compound, case, method, remark, result
dissociation of SiHN(C(CH3)(NCH(CH3)2))(CH(CH3)2)* into iPr-amd* and SiH* on the Co(0001) surface, "iPr-amd: N,N'-diisopropylacetamidinate", harmonic transition-state theory on r2SCAN+rVV10//rev-vdW-DF2, the same calculation in rev-vdW-DF2 missed its lab check on barriers; its magnetic state may differ from rev-vdW-DF2's, "log10 of the forward rate constant in s⁻¹ (200 °C) 9.3; log10 of the forward rate constant in s⁻¹ (300 °C) 9.8; log10 of the forward rate constant in s⁻¹ (400 °C) 10.2; log10 of the backward rate constant in s⁻¹ (300 °C, per site at unit coverages) 8.7"
dissociation of adsorbed cyclo[C(CH2CH3)CH2CH2CH2CHCH] into cyclo[C(CH2CH3)CH2CH2CHCHCH]* and H* on Mo(321), -, harmonic transition-state theory on RPBE//rev-vdW-DF2, -, "log10 of the forward rate constant in s⁻¹ (200 °C) 4.3; log10 of the forward rate constant in s⁻¹ (300 °C) 5.8; log10 of the forward rate constant in s⁻¹ (400 °C) 6.9; log10 of the backward rate constant in s⁻¹ (300 °C, per site at unit coverages) 3.4"
the reaction NH3* → NH2* + H* on Mo/N-terminated β-Mo2N(001), -, harmonic transition-state theory on r2SCAN+rVV10//rev-vdW-DF2, the same calculation in rev-vdW-DF2 missed its lab check on barriers; the program warned about an electronic state, log10 of the forward rate constant in s⁻¹ (200 °C) 2.3; log10 of the forward rate constant in s⁻¹ (300 °C) 4.1; log10 of the forward rate constant in s⁻¹ (400 °C) 5.3
the reaction Ru(cymene)* → Ru* + cymene* on Ru(0001), cymene: p-cymene, harmonic transition-state theory on RPBE//rev-vdW-DF2, the saddle has no imaginary mode on a rigid slab, "log10 of the forward rate constant in s⁻¹ (200 °C) -6.3; log10 of the forward rate constant in s⁻¹ (300 °C) -3.1; log10 of the forward rate constant in s⁻¹ (400 °C) -0.9; log10 of the backward rate constant in s⁻¹ (300 °C, per site at unit coverages) 3.6"
"O atom transfer from adsorbed CH3O to the Si-terminated NiSi2(111) surface, leaving CH3*", -, harmonic transition-state theory on rev-vdW-DF2, this method missed its lab check on barriers, "log10 of the forward rate constant in s⁻¹ (200 °C) -10.0; log10 of the forward rate constant in s⁻¹ (300 °C) -5.8; log10 of the forward rate constant in s⁻¹ (400 °C) -2.9; log10 of the backward rate constant in s⁻¹ (300 °C, per site at unit coverages) -8.1"
"IrSi(011) surface reaction cyclo[CH(SiH3)CHCHCHCH]* → cyclo[CH(SiH2)CHCHCHCH]* + H* (silicon termination, unit cell with b < a < c)", -, harmonic transition-state theory on r2SCAN+rVV10//rev-vdW-DF2, the same calculation in rev-vdW-DF2 missed its lab check on barriers; it probably has a faster way to split; DFT didn't follow the whole path, "log10 of the forward rate constant in s⁻¹ (200 °C) 3.6; log10 of the forward rate constant in s⁻¹ (300 °C) 5.1; log10 of the forward rate constant in s⁻¹ (400 °C) 6.1; log10 of the backward rate constant in s⁻¹ (300 °C, per site at unit coverages) -9.2; log10 of the reaction probability per collision from the gas (300 °C) 0.0"
dissociation of adsorbed AlI3 into adsorbed AlI2 and I on Cu(111), -, harmonic transition-state theory on optB88-vdW//rev-vdW-DF2, the same calculation in rev-vdW-DF2 missed its lab check on barriers; it probably has a faster way to split, "log10 of the forward rate constant in s⁻¹ (200 °C) 11.5; log10 of the forward rate constant in s⁻¹ (300 °C) 11.7; log10 of the forward rate constant in s⁻¹ (400 °C) 11.8; log10 of the backward rate constant in s⁻¹ (300 °C, per site at unit coverages) 12.0; log10 of the reaction probability per collision from the gas (300 °C) 0.0"
Cp(ads) → cyclo[CCHCHCHCH](ads) + H(ads) on the W(110) surface, -, harmonic transition-state theory on optB88-vdW//rev-vdW-DF2, the same calculation in rev-vdW-DF2 missed its lab check on barriers, "log10 of the forward rate constant in s⁻¹ (200 °C) 4.9; log10 of the forward rate constant in s⁻¹ (300 °C) 6.5; log10 of the forward rate constant in s⁻¹ (400 °C) 7.5; log10 of the backward rate constant in s⁻¹ (300 °C, per site at unit coverages) 3.5"
reaction Si2H6* → 2 SiH3* on Si-terminated tetragonal MoSi2(112) precovered with 7.3 O per nm², cell cross-section 1.24 nm^2, harmonic transition-state theory on RPBE//rev-vdW-DF2, "the surface itself rearranges; the layer rearranges into a lower form than its reference; the layer has a lower arrangement that the search missed; counts from the reactant's rearranged layer; may include a further rebuilding of the surface; DFT didn't follow the whole path; the reactant is unbound in this method, so this means little", log10 of the forward rate constant in s⁻¹ (200 °C) 5.2; log10 of the forward rate constant in s⁻¹ (300 °C) 6.4; log10 of the forward rate constant in s⁻¹ (400 °C) 7.2
reaction Al(CH3CH(CH2)CH3)2Cl* → Al(CH3CH(CH2)CH3)Cl* + CH3CH(CH2)CH3* on Al-terminated θ-CuAl2(001), -, harmonic transition-state theory on optB88-vdW//rev-vdW-DF2, the same calculation in rev-vdW-DF2 missed its lab check on barriers, "log10 of the forward rate constant in s⁻¹ (200 °C) 6.1; log10 of the forward rate constant in s⁻¹ (300 °C) 7.2; log10 of the forward rate constant in s⁻¹ (400 °C) 8.0; log10 of the backward rate constant in s⁻¹ (300 °C, per site at unit coverages) 5.8; log10 of the reaction probability per collision from the gas (300 °C) 0.0"
elementary step C2H2_ad → 2 CH_ad on Ir(111) with a B precoverage of 23.3 × 10¹⁴ atoms/cm², cell cross-section 1.03 nm^2, harmonic transition-state theory on optB88-vdW//rev-vdW-DF2, "the same calculation in rev-vdW-DF2 missed its lab check on clean surfaces' barriers; the surface itself rearranges; the layer rearranges into a higher form than its reference, and a lower one may exist; the saddle has no imaginary mode on a rigid slab; the search may have missed a lower arrangement of the layer", log10 of the forward rate constant in s⁻¹ (200 °C) -0.3; log10 of the forward rate constant in s⁻¹ (300 °C) 2.0; log10 of the forward rate constant in s⁻¹ (400 °C) 3.7
TiF4* + H* -> TiF3* + HF* step on the Al-terminated Al3Ti(110) slab, -, harmonic transition-state theory on RPBE//rev-vdW-DF2, "the saddle is only one stage's, and another may be higher; DFT didn't follow the whole path", "log10 of the forward rate constant in s⁻¹ (200 °C, per site at unit coverages) -6.2; log10 of the forward rate constant in s⁻¹ (300 °C, per site at unit coverages) -2.4; log10 of the forward rate constant in s⁻¹ (400 °C, per site at unit coverages) 0.2; log10 of the backward rate constant in s⁻¹ (300 °C, per site at unit coverages) 11.4"
AlH(CH3)I(a) → Al(CH3)I(a) + H(a) on Al3Sc(111)-Al/Sc, -, harmonic transition-state theory on r2SCAN+rVV10//rev-vdW-DF2, the same calculation in rev-vdW-DF2 missed its lab check on barriers, "log10 of the forward rate constant in s⁻¹ (200 °C) 13.0; log10 of the forward rate constant in s⁻¹ (300 °C) 13.1; log10 of the forward rate constant in s⁻¹ (400 °C) 13.1; log10 of the backward rate constant in s⁻¹ (300 °C, per site at unit coverages) 9.8; log10 of the reaction probability per collision from the gas (300 °C) 0.0"
PO(a) → O(a) + P(a) dissociation step on the Al/Ni-terminated NiAl(110) facet, -, harmonic transition-state theory on RPBE//rev-vdW-DF2, -, "log10 of the forward rate constant in s⁻¹ (200 °C) 9.7; log10 of the forward rate constant in s⁻¹ (300 °C) 10.3; log10 of the forward rate constant in s⁻¹ (400 °C) 10.6; log10 of the backward rate constant in s⁻¹ (300 °C, per site at unit coverages) 4.4"
"Cl atom transfer from adsorbed SiH2Cl2 to the Si-terminated CoSi2(111) surface, leaving SiH2Cl*", -, harmonic transition-state theory on optB88-vdW//rev-vdW-DF2, the same calculation in rev-vdW-DF2 missed its lab check on barriers, "log10 of the forward rate constant in s⁻¹ (200 °C) 3.0; log10 of the forward rate constant in s⁻¹ (300 °C) 4.5; log10 of the forward rate constant in s⁻¹ (400 °C) 5.6; log10 of the backward rate constant in s⁻¹ (300 °C, per site at unit coverages) 0.1; log10 of the reaction probability per collision from the gas (300 °C) -7.7"
CH3NH2(a) → CH2NH2(a) + H(a) on NiSi(111)-Ni/Si, -, harmonic transition-state theory on r2SCAN+rVV10//rev-vdW-DF2, the same calculation in rev-vdW-DF2 missed its lab check on barriers; a much lower path may exist, "log10 of the forward rate constant in s⁻¹ (200 °C) -5.2; log10 of the forward rate constant in s⁻¹ (300 °C) -1.9; log10 of the forward rate constant in s⁻¹ (400 °C) 0.5; log10 of the backward rate constant in s⁻¹ (300 °C, per site at unit coverages) -4.4; log10 of the reaction probability per collision from the gas (300 °C) -4.4"
"H atom transfer from adsorbed CH2CHC to the Al-terminated RuAl(100) surface, leaving CHCHC*", -, harmonic transition-state theory on RPBE//rev-vdW-DF2, -, "log10 of the forward rate constant in s⁻¹ (200 °C) 0.0; log10 of the forward rate constant in s⁻¹ (300 °C) 2.3; log10 of the forward rate constant in s⁻¹ (400 °C) 3.9; log10 of the backward rate constant in s⁻¹ (300 °C, per site at unit coverages) 5.2"
"PtSi(011) surface reaction cyclo[C(CH3)(SiCl2)CHCHCHCH]* → cyclo[C(CH3)(SiCl)CHCHCHCH]* + Cl* (silicon termination, unit cell with b < a < c)", -, harmonic transition-state theory on RPBE//rev-vdW-DF2, -, log10 of the forward rate constant in s⁻¹ (200 °C) 10.6; log10 of the forward rate constant in s⁻¹ (300 °C) 11.1; log10 of the forward rate constant in s⁻¹ (400 °C) 11.4
reaction Ru(dmbd)(CO)3* → Ru(CH3C(CH2)C(CH2)CH2)(CO)3* + H* on Ru/Si-terminated CsCl-type RuSi(110), "dmbd: 2,3-dimethylbutadiene", harmonic transition-state theory on optB88-vdW//rev-vdW-DF2, the same calculation in rev-vdW-DF2 missed its lab check on barriers, "log10 of the forward rate constant in s⁻¹ (200 °C) 1.5; log10 of the forward rate constant in s⁻¹ (300 °C) 3.5; log10 of the forward rate constant in s⁻¹ (400 °C) 4.8; log10 of the backward rate constant in s⁻¹ (300 °C, per site at unit coverages) -3.1; log10 of the reaction probability per collision from the gas (300 °C) -6.6"
surface reaction Al(N(CH3)2)2(ads) + RhCl(CO)2(ads) → Al(N(CH3)2)2Cl(ads) + Rh(CO)2(ads) on Al/Rh-terminated RhAl(110), -, harmonic transition-state theory on optB88-vdW//rev-vdW-DF2, the same calculation in rev-vdW-DF2 missed its lab check on barriers, "log10 of the forward rate constant in s⁻¹ (200 °C, per site at unit coverages) 13.0; log10 of the forward rate constant in s⁻¹ (300 °C, per site at unit coverages) 13.1; log10 of the forward rate constant in s⁻¹ (400 °C, per site at unit coverages) 13.1; log10 of the backward rate constant in s⁻¹ (300 °C, per site at unit coverages) 4.2"
surface reaction AlCl3I* → AlCl3* + I* on the Al-terminated γ-TiAl(110) surface, -, harmonic transition-state theory on optB88-vdW//rev-vdW-DF2, the same calculation in rev-vdW-DF2 missed its lab check on barriers, "log10 of the forward rate constant in s⁻¹ (200 °C) 4.1; log10 of the forward rate constant in s⁻¹ (300 °C) 5.6; log10 of the forward rate constant in s⁻¹ (400 °C) 6.5; log10 of the backward rate constant in s⁻¹ (300 °C, per site at unit coverages) 0.8"
the reaction SiCl2I* → SiClI* + Cl* on Si-terminated NbSi2(10-12), -, harmonic transition-state theory on r2SCAN+rVV10//rev-vdW-DF2, the same calculation in rev-vdW-DF2 missed its lab check on barriers, "log10 of the forward rate constant in s⁻¹ (200 °C) 9.0; log10 of the forward rate constant in s⁻¹ (300 °C) 9.7; log10 of the forward rate constant in s⁻¹ (400 °C) 10.1; log10 of the backward rate constant in s⁻¹ (300 °C, per site at unit coverages) 6.2"
reaction H2* → 2 H* on Si-terminated ZrSi2(021) (axes c < a < b), -, harmonic transition-state theory on optB88-vdW//rev-vdW-DF2, the same calculation in rev-vdW-DF2 missed its lab check on barriers, "log10 of the forward rate constant in s⁻¹ (200 °C) 10.1; log10 of the forward rate constant in s⁻¹ (300 °C) 10.5; log10 of the forward rate constant in s⁻¹ (400 °C) 10.9; log10 of the backward rate constant in s⁻¹ (300 °C, per site at unit coverages) 2.1; log10 of the reaction probability per collision from the gas (300 °C) -3.8"
reaction TaI* → Ta* + I* on N-terminated ε-TaN(10-11), -, harmonic transition-state theory on optB88-vdW//rev-vdW-DF2, the same calculation in rev-vdW-DF2 missed its lab check on barriers, "log10 of the forward rate constant in s⁻¹ (200 °C) 8.4; log10 of the forward rate constant in s⁻¹ (300 °C) 9.1; log10 of the forward rate constant in s⁻¹ (400 °C) 9.6; log10 of the backward rate constant in s⁻¹ (300 °C, per site at unit coverages) 11.3"